DFT results

According to r²SCAN, Al at the Σ3 (111)[1-10] symmetric tilt grain boundary in bcc W (substituting for W, 5.75 solute atoms per nm²) (remark: the solute changed the boundary's structure) has a shortest Al-W distance of 2.45 Å, a Bader charge of the Al solute of 1.68 e and an expansion normal to the boundary, relative to the clean one of -0.27 Å.